DFT results

Si3C, thin (11-20)-oriented layer, approx. thickness 8 Å, Ge instead of the outermost Si | GGA-PBE | E_vac − E_F: 4.4 eV
(10-10)-oriented ZrN surface (P6_3/mmc), 8.2-Å-thick slab | GGA-PBEsol | E_vac − E_F: 4.0 eV; vs measured: ZrN (Fm-3m): work function 3.9 eV
TaMoSe4 (Pmmn), freestanding sheet, number of layers: 3 | PBE+D3(BJ) | E_vac − E_F: 5.4 eV
(1 1 0)-oriented PdNiAg2 surface (Pmmm), 9.1-Å-thick slab | GGA-PBE | E_vac − E_F: 4.7 eV